Calculated properties

r²SCAN+rVV10 predicts that a freestanding Al2O3 thin film with (001) surfaces and 6 cation layers derived from the bulk θ structure (C2/m) (indexed with a = 11.8 Å, b = 2.9 Å, c = 5.6 Å, (2×1) slab, each surface with 2 adsorbed H2O per 34 Å²) (remark: not checked against measurements) has an average bond length of 3-fold coordinated surface O of 1.78 Å, a mean Bader charge of 3-coordinate oxygen at the surface of -1.66 e, an average bond length of 4-fold coordinated surface O of 1.93 Å, a mean Bader charge of 4-coordinate oxygen at the surface of -1.68 e, an average M–OH bond length for surface OH coordinated to 1 cation of 1.74 Å and an average Bader charge of surface OH bonded to 1 cation of -0.82 e. ωB97X-D3(BJ) predicts that gaseous BBr2 has a dipole moment of 0.39 D. r²SCAN+rVV10 predicts that a metal-ferroelectric-metal stack of (001)-oriented P4mm BaTiO3 and Pt(001) electrodes at zero bias (17 cation planes thick, ending in BaO, at -3% biaxial strain, fcc Pt strained to fit the film, single domain, planes counted from the interface that the polarization points away from) (remark: not checked against measurements; an interface reacted) has a cation–anion polar displacement along the film normal in cation plane 1 of 0.52 Å, a cation–anion polar displacement along the film normal in cation plane 2 of 0.26 Å, a cation–anion polar displacement along the film normal in cation plane 3 of 0.25 Å, a cation–anion polar displacement along the film normal in cation plane 4 of 0.25 Å, a cation–anion polar displacement along the film normal in cation plane 5 of 0.26 Å and a cation–anion polar displacement along the film normal in cation plane 6 of 0.25 Å. r²SCAN-D4//ωB97X-D3(BJ) predicts that the gas-phase reaction between Ga(CH3)3 and CH3 yielding Ga(CH2)(CH3)2 and CH4 by abstraction (remark: the same calculation in ωB97M-V missed its lab check on activation energies) has a ΔH‡ (298 K, doublet path, vs. separated reactants) of 32.5 kJ mol⁻¹. PBEsol ΔSCF on r²SCAN+rVV10 geometries gives an In atom (in Cl2In; bonded to 2 Cl, and to Co and 2 Si of the surface) of reacted InCl3 (split into Cl2In (on Co and Si) and Cl (on Co and Si)) on CoSi2(111) (bare, Si-Co-Si termination) (areal coverage of 0.91 per square nanometer) (remark: not checked against measurements; other products may be lower) an In 3d5/2 binding energy shift relative to In bonded to 3 Cl in gas-phase InCl3, with the work function of the adsorbate-free surface added of -3.41 eV. optB88-vdW//rev-vdW-DF2 predicts that chlorine loss from adsorbed SiCl2I2 (SiCl2I2* → SiClI2* + Cl*) on the Si/Ti-terminated C54-TiSi2(131) slab with bulk axes a < b < c (remark: the same calculation in rev-vdW-DF2 missed its lab check; it probably has a faster way to split) has an ETS relative to the gas-phase reactant of -2.63 eV. HSE06 predicts that t-HfO2:Fe (P42/nmc) with 12.5% Fe on the cation sublattice and 3.12% charge-compensating V_O on the O sublattice (zero stress, one Hf28Fe4O62 special quasirandom structure (SQS)) (remark: not checked against measurements; the tetragonal cell is distorted, and is tetragonal only on average) has a minimum pseudocubic lattice parameter of 5.051 Å, an intermediate pseudocubic lattice parameter of 5.087 Å and a largest pseudocubic lattice parameter of 5.126 Å. r2SCAN predicts that C on O's site next to a vacancy of O in HfZrO4 [Pc] (polar orthorhombic phase, Hf and Zr in alternate (001) planes, charge 0, on the O site with 2 Zr at 2.03 to 2.16 Å and 1 Hf at 2.13 Å and the O site with 2 Zr at 2.04 to 2.16 Å and 1 Hf at 2.13 Å) has a Bader charge on a single Hf atom at 3.0 Å from the defect centre of 2.53 e, a Bader charge on a single O atom at 3.0 Å from the defect centre of -1.36 e, a Bader charge on a single O atom at 3.1 Å from the defect centre of -1.33 e, a Bader charge on a single O atom at 3.2 Å from the defect centre of -1.34 e, a Bader charge on a single O atom at 3.3 Å from the defect centre of -1.34 e and a Bader charge on a single Zr atom at 3.3 Å from the defect centre of 2.62 e. r²SCAN+rVV10 gives polar orthorhombic (Pca21) ZrO2 with Y on 12.5% of the cation sites and Nb on 12.5% of the cation sites (stress-free, one quasi-random Zr24Y4Nb4O64 cell) an effective coordination of Y atoms of 6.7, an average bond distance of Y to its bonded neighbors of 2.261 Å, an effective coordination of Zr atoms of 6.7, an average bond distance of Zr to its bonded neighbors of 2.146 Å, an effective coordination of Nb atoms of 6.2 and an average bond distance of Nb to its bonded neighbors of 2.033 Å. RPBE//rev-vdW-DF2 predicts that the bond-breaking step CH3C(C)CHC(C)CH3* → CH3C(C)CHC(C)CH2* + H* on oxygen-precovered ruthenium (0001), 3.9 O nm⁻² (lateral cell area: 1.02 nm²) (remark: the layer rearranges into a higher form than its reference, and a lower one may exist) has an activation energy (Ea) relative to the adsorbed reactant state of 1.25 eV, an ETS − E(separately adsorbed products) of 0.48 eV and a transition-state energy relative to that on the clean surface, both referenced to the gas phase of 0.88 eV. rev-vdW-DF2 predicts that Co(acac)3(s) (molecular crystal, sp. gr. P21/c, Z(primitive) = 4) (remark: this method missed its lab check on differences between like compounds; this functional's sublimation energies depend on the pseudopotentials) has a magnitude of the static lattice energy (vibrations neglected) of 145.1 kJ mol⁻¹, a latent heat of sublimation at 298 K of 138.4 kJ mol⁻¹, an energy cost of breaking up the lattice into free molecules without geometry relaxation of 151.9 kJ mol⁻¹ and an energy change upon gas-phase geometry optimization of a molecule extracted from the crystal of -6.9 kJ mol⁻¹. r²SCAN+rVV10 gives a parallel-plate capacitor of wurtzite-type AlN(0001) with both Mo(110) plates grounded (6 cation planes thick, bcc Mo strained to fit the film, abrupt single-domain model, planes counted from the interface that the polarization points away from) (remark: not checked against measurements) a local density of states at the Fermi energy in cation plane 1 of 0.0088 per eV per cation, a local density of states at the Fermi energy in cation plane 2 of 0.00067 per eV per cation, a local density of states at the Fermi energy in cation plane 3 of 0.00012 per eV per cation, a local density of states at the Fermi energy in cation plane 4 of 0.00047 per eV per cation, a local density of states at the Fermi energy in cation plane 5 of 0.0039 per eV per cation and a local density of states at the Fermi energy in cation plane 6 of 0.023 per eV per cation. transition-state theory on PBE0-D3(BJ) predicts that the gas-phase reaction AsEt3 + H2O → AsEt2(OH) + C2H6 (remark: not checked against measurements; the barrier from the reactants' complex may be much higher) has a base-10 logarithm of the per-molecule reaction rate in s⁻¹ at 200 °C and p(co-reactant) = 100 Pa of -25.0, a base-10 logarithm of the per-molecule reaction rate in s⁻¹ at 300 °C and p(co-reactant) = 100 Pa of -20.1 and a base-10 logarithm of the per-molecule reaction rate in s⁻¹ at 400 °C and p(co-reactant) = 100 Pa of -16.6. HSE06 on r²SCAN+rVV10 geometries gives a freestanding (001)-oriented tetragonal ZrO2 (P42/nmc) thin film with a thickness of 6 cation layers (indices based on a 3.6 × 3.6 × 5.2 Å unit cell, +3% in-plane biaxial strain, no adsorbates, symmetry imposed) (remark: not checked against measurements; keeps its phase only while its symmetry is held) a surface energy per unit area (mean of both faces, relative to the equally strained crystal) of 1.26 J/m², an energy relative to the unstrained bulk monoclinic (P21/c) phase of 573.6 meV per cation and a magnitude of the vacuum-level step across the film of 0.00 eV. harmonic transition-state theory on r²SCAN+rVV10//rev-vdW-DF2 gives the elementary step CuO(acac)* → O* + Cu(acac)* over Cu(111) (acac: acetylacetonate) (remark: the same calculation in rev-vdW-DF2 missed its lab check on barriers; the saddle has no imaginary mode on a rigid slab) a lg(k_fwd/s⁻¹) at 200 °C of 6.8, a lg(k_fwd/s⁻¹) at 300 °C of 7.9, a lg(k_fwd/s⁻¹) at 400 °C of 8.7 and a log10 kb (s⁻¹ per site, unit coverages) at 300 °C of 10.0. r²SCAN+rVV10 predicts that B-substituted GaN in the layered hexagonal phase, kept flat, with B at 4.17% cation-site occupancy (-1% biaxial strain relative to the wurtzite phase's (0001) plane, one Ga46B2N48 SQS cell) (remark: not checked against measurements) has an energy above the wurtzite film of 584.7 meV per formula unit.